DFT results

formula & symmetry & system & method & remark & result \\
\hline
FeCoPtAu5 & Pmm2 & - & HSE06 hybrid DFT & - & mean atomic volume 16 A^3/atom \\
Ag3HfH7 & Fmm2 & - & r2SCAN meta-GGA & doubtful: it includes the strain energy of another functional's geometry & formation energy 0.1 eV/atom \\
triclinic C12H12Br2Cl2CuN2 & P-1 & under biaxial strain of -1.5% in the (001) plane & PBEsol+DMFT & - & calculated E_g 0.0 eV \\
orthorhombic Nb7C2N5 & Immm & Immm atomic arrangement with 43% mixed pairs & MACE-MPA-0 (machine-learned potential) & - & energy difference ΔE with respect to the Immm arrangement having 48% dissimilar-atom pairs 21.47 meV/atom \\